* Nb5Ni (P4/mmm): PBEsol density of states within about 0.2 eV of the Fermi level 1.185 states/eV per atom
* SmFe2C2 (I4/mmm), +3% biaxial strain in the (100) plane, other dimensions held: r2SCAN density of states within about 0.2 eV of the Fermi level 0.984 states/eV per atom, spin polarisation near the Fermi level 60.16 %, largest spin moment on one atom 5.353 μB
* Lu3RuGa2Zn3 (P-62m), on the lattice of Sc3RuGa2Zn3: LDA density of states within about 0.2 eV of the Fermi level 0.845 states/eV per atom
* CsTaCl3 (P63/mmc): LDA (remark: doubtful: a missing or small moment may come from starting with too little spin, or none) density of states within about 0.2 eV of the Fermi level 0.349 states/eV per atom